Computed values

tetragonal Rh3Zn in #139 / WC / calculated bandgap 0.00 eV